Calculated properties

Within r2SCAN, CrCoRuGa in F-43m is found to have a Ga 4s PDOS per atom integrated over occupied states of 1.2, a centre of gravity of the occupied Ga 4s states with respect to the Fermi energy of -7.50 eV, a Ga 4p PDOS per atom integrated over occupied states of 2.4 and a centre of gravity of the occupied Ga 4p states with respect to the Fermi energy of -3.90 eV.
Fr2MoCl6 in Fm-3m was studied in r2SCAN+U+rVV10 shifted to the HSE06 gap, where its direct contribution to the absorption coefficient at 589 nm equals 0.00 per μm and its η_max of an ideal 0.5 μm thick solar cell (direct transitions only) equals 15.8 %.
ZnInGaTe4 in I-4 was studied in r2SCAN+rVV10, where its stiffness coefficient c16 equals 0.4 GPa.
LiCuCO3 in Ibca was studied in r2SCAN shifted to the HSE06 gap, where its refractive index extrapolated to infinite wavelength equals 1.85, its ion-clamped dielectric constant equals 3.41, its n(589 nm) equals 1.90, its birefringence Δn at long wavelengths equals 0.064, its Δn at 589 nm equals 0.105 and its Abbe value equals 21.
Within r2SCAN, Sr2Pd3AlGe4 in P-4m2 is found to have a Sr-site Vzz of 2.81 ×10²¹ V/m², a strontium electric field gradient (EFG) asymmetry parameter of 0.40, a magnitude of the Sr quadrupole coupling constant of 20.7 MHz, a Sr NQR frequency ν_NQR (highest line) of 3.41 MHz, an Al-site Vzz of -1.08 ×10²¹ V/m² and an aluminum electric field gradient (EFG) asymmetry parameter of 0.00.
BiMn3O8 in P4332 was studied in r2SCAN+U, where its Bi-site Vzz equals -37.9 ×10²¹ V/m², its bismuth electric field gradient (EFG) asymmetry parameter equals 0.00, its magnitude of the Bi quadrupole coupling constant equals 387 MHz, its Bi NQR frequency ν_NQR (highest line) equals 64.5 MHz, its Mn-site Vzz equals -1.74 ×10²¹ V/m² and its manganese electric field gradient (EFG) asymmetry parameter equals 0.18.
Within r2SCAN+rVV10, Sr2GaGeAs in P21/m is found to have a Ga-site Vzz of 12.8 ×10²¹ V/m², a gallium electric field gradient (EFG) asymmetry parameter of 0.19, a magnitude of the Ga quadrupole coupling constant of 53.0 MHz, a Ga NQR frequency ν_NQR (highest line) of 26.7 MHz, a Ge-site Vzz of -3.09 ×10²¹ V/m² and a germanium electric field gradient (EFG) asymmetry parameter of 0.99.
Within r2SCAN+U, CaInMoF6 in P-31c is found to have a ⟨μ_spin(Mo)⟩ including induced moments of 3 μ_B.
V6Ru5Pt in Cmmm was studied in r2SCAN, where its plasma energy equals 4.24 eV, its Fermi-surface rms average of vF equals 3.16 ×10⁵ m/s, its bulk resistivity × electron mean free path equals 9.92 ×10⁻¹⁶ Ω m², its minimum unscreened plasma frequency equals 3.82 eV, its largest principal value of ωp equals 4.50 eV and its resistivity × MFP along the best axis equals 8.64 ×10⁻¹⁶ Ω m².
La4IrPt in C2/m was studied in r2SCAN, where its plasma energy equals 2.13 eV, its Fermi-surface rms average of vF equals 2.41 ×10⁵ m/s, its bulk resistivity × electron mean free path equals 28.6 ×10⁻¹⁶ Ω m², its minimum unscreened plasma frequency equals 2.11 eV, its largest principal value of ωp equals 2.17 eV and its resistivity × MFP along the best axis equals 26.6 ×10⁻¹⁶ Ω m².
La2Ni3RuSi4 in P-4m2 was studied in r2SCAN, where its Re(ε) at 633 nm equals 2.0 and its Im(ε) at 633 nm equals 17.
Within r2SCAN, Y2Mg2Pd3 in C2/m is found to have an Im ε_inter at ħω = 0.5 eV of 79, an Im ε_inter at ħω = 0.75 eV of 55, an Im ε_inter at ħω = 1 eV of 39, an Im ε_inter at ħω = 1.25 eV of 24, an Im ε_inter at ħω = 1.5 eV of 17 and an Im ε_inter at ħω = 2 eV of 10.
Within r2SCAN, Sc3CuC2 in P63/mmc is found to have a mean Bader effective charge QB of Sc of 1.68 e, a mean Bader effective charge QB of Cu of -0.77 e and a mean Bader effective charge QB of C of -2.13 e.
Cr2CoRh in Pmmm was studied in r2SCAN, where its mean Bader effective charge QB of Cr equals 0.67 e, its mean Bader effective charge QB of Co equals -0.39 e and its mean Bader effective charge QB of Rh equals -0.94 e.
Within r2SCAN, NbPd12Zn3 in P4/mmm is found to have a plasma energy of 3.58 eV, a Fermi-surface rms average of vF of 2.89 ×10⁵ m/s, a bulk resistivity × electron mean free path of 13.4 ×10⁻¹⁶ Ω m², a minimum unscreened plasma frequency of 2.53 eV, a largest principal value of ωp of 4.01 eV and a resistivity × MFP along the best axis of 11.0 ×10⁻¹⁶ Ω m².
Mg4Au2Sn in R-3m was studied in r2SCAN, where its minimum Mg–Au interatomic distance equals 2.69 angstrom and its minimum Mg–Sn interatomic distance equals 2.98 angstrom.